MgCl₂/SbI₃ vdW heterojunction; HSE06 with r2SCAN's spin-orbit shift; theoretical bandgap of SbI₃ 2.42 eV; theoretical bandgap of MgCl₂ 7.44 eV
ZrSe₂/PtTe₂ vdW heterojunction; HSE06 with r2SCAN's spin-orbit shift (remark: unreliable, as it has next to no gap); theoretical bandgap of PtTe₂ 0.646 eV; theoretical bandgap of ZrSe₂ 1.08 eV